Calculated properties

(11-24) BeThSi surface (No. 194) by r2SCAN → surface energy 1.8 J/m2